r2SCAN with spin–orbit coupling run on trigonal BaY6Si3B6O24F2 [P3m1], free holes (remark: The holes are so heavy that they may hop rather than move in bands, which the calculation assumes) finished: maximum S²σ/τ at 600 K = 10 ×10¹⁰ W/(m K² s), maximum S²σ/τ at 900 K = 9.9 ×10¹⁰ W/(m K² s)
HSE06 hybrid DFT run on monoclinic Sr2Sb2O2Se3 [C2/m], tellurium-on-antimony substitution (Te_Sb) (remark: By its imaginary polar vibration the perfect crystal would distort at 0 K, and these numbers are for the undistorted form) finished: (+1/-1) defect level above the top of the valence band = 0.40 eV, (+1/-1) defect level below the bottom of the conduction band = 0.76 eV
r2SCAN meta-GGA run on Ba8NiIn2 [C2/m] finished: N(E_F) = 0.80 per eV per atom, unrenormalised electronic heat capacity coefficient = 20.7 mJ/(mol K²)
r2SCAN with spin–orbit coupling run on cubic intermetallic ZrCoPdAl [F-43m] finished: magnetocrystalline anisotropy energy per unit volume = -0.21 MJ/m³, magnetic anisotropy energy (MAE) = -0.081 meV per magnetic atom
r2SCAN meta-GGA run on tetragonal intermetallic Y5InGa2 [I4/mcm] finished: electron population outside the atomic regions per formula unit = 0.05
r2SCAN meta-GGA run on cubic tantalum nickel sulfide TaNi3S4 [P-43m] finished: nickel electric field gradient (V_zz) = 3.02 ×10²¹ V/m², magnitude of the Ni quadrupole coupling constant = 11.8 MHz, highest-frequency Ni NQR line = 5.91 MHz
r2SCAN+rVV10 run on monoclinic cesium silver mercury bromide Cs2AgHg2Br8 [C2/m] finished: silver electric field gradient (V_zz) = 4.74 ×10²¹ V/m²
r2SCAN with HSE06 band edges run on double perovskite Sr2ScSbO6 [P2_1/c], scandium-site vacancy (V_Sc) finished: number of unpaired electrons per defect of charge +2 = 1, number of unpaired electrons per defect of charge 0 = 1, number of unpaired electrons per defect of charge -1 = 0.00
r2SCAN meta-GGA run on TiAuZn [P63/mmc] finished: magnitude of the Au quadrupole coupling constant = 372 MHz, highest-frequency Au NQR line = 186 MHz
r2SCAN meta-GGA run on monoclinic Ba2Ca(BO3)2 [C2/m] finished: α_a (300 K) = 4.5 10⁻⁶/K, coefficient of linear thermal expansion (CLTE) parallel to b at room temperature = 9.1 10⁻⁶/K, α_c(300 K) = 17.0 10⁻⁶/K
HSE06 hybrid DFT run on rhombohedral AgBiSe2 [R-3m], selenium-on-bismuth antisite defect (Se_Bi) (remark: further charges may be stable) finished: (+1/-1) defect level above the top of the valence band = 0.21 eV, (+1/-1) defect level below the bottom of the conduction band = 0.51 eV
r2SCAN+rVV10 with HSE06 band edges run on tetragonal zinc tin selenide Zn2SnSe4 [I-4], manganese-on-tin substitution (Mn_Sn), in the growth that favours it most finished: formation energy (E_F = E_g/2) = 1.37 eV
r2SCAN with spin–orbit coupling run on ZrFeRhSi2 [I-4m2] finished: orbital moment per Zr atom for M ∥ [1 0 0.03] = -0.006 Bohr magnetons, orbital moment per Fe atom for M ∥ [1 0 0.03] = 0.061 Bohr magnetons
r2SCAN with spin–orbit coupling run on VMnAl [P3m1] finished: Mn orbital magnetic moment (spin quantization axis along c) = 0.013 Bohr magnetons, Mn orbital moment for magnetization along the a axis = 0.010 Bohr magnetons
r2SCAN with spin–orbit coupling run on GaS [P-6m2], holes finished: Seebeck coefficient S at room temperature and doping concentration 1e+21 cm⁻³ = 30 uV/K
r2SCAN meta-GGA run on monoclinic IrSiS [P2_1/c], 193Ir Mössbauer resonance finished: quadrupolar splitting for Ir = 2.47 mm/s, iridium electric field gradient (V_zz) = 15.8 ×10²¹ V/m², EFG asymmetry parameter η at the Ir site = 0.29
HSE06 with a spin-orbit shift run on PbFI on MoTe2 finished: calculated band gap E_g of MoTe2 = 1.367 eV, calculated band gap E_g of PbFI = 2.692 eV
r2SCAN with spin–orbit coupling run on rhombohedral Cr4SbSe8 [R-3m] finished: Sb orbital magnetic moment (spin quantization axis along c) = -0.007 Bohr magnetons, Sb orbital moment for magnetization along the a axis = -0.015 Bohr magnetons
r2SCAN meta-GGA run on cubic intermetallic Ba3Ir4Sn4 [I-43m] finished: magnitude of the Ir quadrupole coupling constant = 39.4 MHz, highest-frequency Ir NQR line = 19.7 MHz
r2SCAN with spin–orbit coupling run on tetragonal iron gallium phosphide Fe5GaP [P4/mmm] finished: magnetocrystalline anisotropy energy per unit volume = 0.37 MJ/m³, magnetic anisotropy energy (MAE) = 0.040 meV per magnetic atom
r2SCAN meta-GGA run on triclinic zinc molybdenum oxide ZnMoO4 [P-1], at 300 K finished: median free path ℓ of the phonons that carry heat = 13 nm, median τ of heat-carrying phonons = 5.4 ps
DD-RSH-CAM run on rhombohedral calcium scandium titanium oxide CaSc2TiO6 [R3], titanium-on-scandium antisite defect (Ti_Sc), site 3a at 0 0 0.22 (remark: further charges may be stable) finished: (+1/0) defect level below the bottom of the conduction band = 1.82 eV
r2SCAN with HSE06 band edges run on orthorhombic zinc indium aluminum oxide ZnInAlO4 [Cmcm], manganese-on-zinc substitution (Mn_Zn), in the growth that favours it most (remark: further charges may be stable) finished: E_f(q = 0, E_F = E_VBM) = 0.10 eV
r2SCAN+rVV10 run on rhombohedral intermetallic Ba3IrPt [R-3m], 193Ir Mössbauer resonance finished: quadrupolar splitting for Ir = 3.14 mm/s, iridium electric field gradient (V_zz) = 20.4 ×10²¹ V/m², EFG asymmetry parameter η at the Ir site = 0.00
r2SCAN+rVV10 run on monoclinic yttrium ruthenium selenide Y3RuSe [P2_1/m], 99Ru Mössbauer resonance finished: Ru isomer shift δ (vs. Ru metal) = 0.16 mm/s, quadrupole coupling eQV_zz at the Ru site = -0.52 mm/s, ruthenium electric field gradient (V_zz) = -6.66 ×10²¹ V/m², EFG asymmetry parameter η at the Ru site = 0.25
r2SCAN with spin–orbit coupling run on Fe7Zn [I4/mmm] finished: Zn orbital magnetic moment (spin quantization axis along c) = -0.002 Bohr magnetons, Zn orbital moment for magnetization along the a axis = -0.002 Bohr magnetons
r2SCAN+rVV10 run on monoclinic mercury osmium fluoride Hg3OsF6 [C2/m] finished: osmium electric field gradient (V_zz) = -3.11 ×10²¹ V/m², EFG asymmetry parameter η at the Os site = 0.08, magnitude of the Os quadrupole coupling constant = 64.7 MHz, highest-frequency Os NQR line = 32.4 MHz
r2SCAN with HSE06 band edges run on wolframite-type ScNbO4 [P2/c], Nb on Sc's site finished: FWHM at room temperature of the luminescence from hole capture by a centre of charge +1 = 0.60 eV
r2SCAN with spin–orbit coupling run on monoclinic niobium palladium sulfide Nb2PdS6 [C2/m], free holes (remark: The undoped crystal's own electrons and holes change the coefficient by 10 μV/K or more up to 10²⁰ per cm³ at 300 K, up to 10²⁰ at 600 K and up to 10²¹ at 900 K, and the second set's often at heavier doping and lower temperature too. Those values, of which some even have their sign reversed, hang on the overlap, and on giving electrons and holes the same relaxation time. r2SCAN can close a real gap. HSE06 gives these bands a gap of 0.01 eV) finished: maximum S²σ/τ at 900 K = 0.30 ×10¹⁰ W/(m K² s)
r2SCAN meta-GGA run on rhombohedral intermetallic Ti2Rh3Sn2 [R3m] finished: Curie temperature (Tc) = 133 K, molecular-field ordering temperature = 145 K, Curie-Weiss temperature θ_CW = 145 K, width of the magnon spectrum = 85 meV, spin-wave stiffness coefficient = 848 meV Å², exchange stiffness = 2.8 pJ/m
r2SCAN with HSE06 band edges run on hexagonal BaAl(BO3)F2 [P-62c], lanthanum-on-barium substitution (La_Ba) (remark: further charges may be stable) finished: (+1/-1) defect level above the top of the valence band = 7.14 eV, (+1/-1) defect level below the bottom of the conduction band = 1.17 eV, (-1/-3) defect level above the top of the valence band = 7.85 eV, (-1/-3) defect level below the bottom of the conduction band = 0.45 eV
r2SCAN+rVV10 shifted to the HSE06 gap run on triclinic C12H10Cd2N16 [P-1] finished: direct optical absorption onset E_onset at 10 μm⁻¹ = 3.35 eV